DFT results

We ran HSE06 on r²SCAN geometries on an O atom (bonded to 2 In and 1 Ga; 3.30 Å from the defect) at interstitial H (charge +1; as a hydroxyl; nearest metals Zn at 2.5 Å, In at 2.8 Å, In at 2.8 Å, Ga at 3.0 Å and In at 3.1 Å) in a-InGaZnO$_4$ obtained at a quenching rate of 270 K ps⁻¹ (remark: such values missed their lab check; a learned potential made the glass) and found that its quadrupole coupling C_Q of ¹⁷O is 5.18 MHz.

When an O atom (bonded to 2 In and 1 Ga; to 3 In and 1 Ga without the defect; 3.33 Å from the defect) at interstitial H (charge +1; as a hydroxyl; nearest metals Zn at 2.2 Å, Zn at 2.3 Å, In at 2.7 Å, In at 2.7 Å and In at 2.8 Å) in amorphous In-Ga-Zn oxide (In:Ga:Zn = 4:1:1) is calculated with r2SCAN (remark: such values missed their lab check; a learned potential made the glass; includes a lasting rearrangement of the glass), the quadrupole coupling C_Q of ¹⁷O is -3.60 MHz and the field-gradient asymmetry η is 0.45.

When an O atom (of a hydroxyl; neighbours Ga at 1.91 Å (which has 4 O), Ga at 1.98 Å (5 O), In at 2.50 Å (6 O); H at 0.983 Å; 0.98 Å from the defect) at interstitial H (charge +1; as a hydroxyl; nearest metals Ga at 2.4 Å, Ga at 2.5 Å, Ga at 2.8 Å, Ga at 2.8 Å and In at 3.2 Å) in amorphous indium gallium zinc oxide with an atomic ratio of In:Ga:Zn = 2:3:1 is calculated with r2SCAN (remark: such values missed their lab check; a learned potential made the glass; the sign means little, as η is near 1), the quadrupole coupling C_Q of ¹⁷O is -5.07 MHz and the field-gradient asymmetry η is 0.94.

When an O atom (bonded to 2 Ga and 1 Zn; 3.74 Å from the defect) at interstitial H (charge -1; as H on metal; nearest metals Ga at 1.7 Å, In at 1.9 Å, Zn at 2.7 Å, In at 3.1 Å and Zn at 3.2 Å) in amorphous In-Ga-Zn oxide (In:Ga:Zn = 1:1:2) is calculated with HSE06 on r²SCAN geometries (remark: such values missed their lab check; a learned potential made the glass; usually not the lowest form at this charge), the quadrupole coupling C_Q of ¹⁷O is -5.04 MHz.

We ran LAK on r²SCAN geometries on an O atom (bonded to 4 Zn; 3.22 Å from the defect) at an O vacancy (charge +2; the missing O was bonded to 1 In and 2 Zn; nearest metals Zn at 2.2 Å, In at 2.6 Å, Zn at 2.9 Å, Zn at 3.2 Å and In at 3.2 Å) in amorphous In-Ga-Zn oxide (In:Ga:Zn = 3:1:2) (remark: such values missed their lab check; a learned potential made the glass) and found that its quadrupole coupling C_Q of ¹⁷O is -1.05 MHz.

When an O atom (bonded to 1 In, 1 Ga and 1 Zn at 1.83 to 2.11 Å) in amorphous indium gallium zinc oxide with an atomic ratio of In:Ga:Zn = 2:1:1 (quenched structure 7, no defects) is calculated with r2SCAN (remark: such values missed their lab check; a learned potential made the glass), the quadrupole coupling C_Q of ¹⁷O is 2.92 MHz and the field-gradient asymmetry η is 0.65.